Crystal & Case & Method & Remark & Principal ¹³⁹La hyperfine coupling of smallest magnitude [MHz] & ¹³⁹La A-tensor principal component (intermediate in magnitude) [MHz] & Largest-magnitude principal value of the ¹³⁹La hyperfine tensor [MHz] \\
\hline
A-type La2O3 & (Al_{La} + N_{O}) complex, charge +2, spin 1/2, on the O site with 4 La at a mean 2.39 Å, about C1 symmetry, nucleus: La with 7 O at 2.32 to 2.78 Å, 3.54 Å from the atom with the most spin & hybrid DFT (HSE06) & the isotropic part lacks core polarization & 5.97 & 6.22 & 17.0 \\